Calculated properties

## monoclinic FeNpO4 (P2/c, No. 13)
r²SCAN results
largest atomic magnetic moment: 3.80 Bohr magnetons
spontaneous magnetization: 0.00 T
min(E_non-FM) − EFM: -25 meV per magnetic atom

## tetragonal LuPt2Al2 (P4/nmm, No. 129)
r²SCAN results
E_form: -1.16 eV per atom

## tetragonal RbCuMnSe2 (I-4m2, No. 119)
HSE06 results
computed min. direct gap: 2.63 eV

## Bi4Se3S3 (P21/m)
r²SCAN+rVV10 results
total magnetic moment per atom: 0.00 μB/atom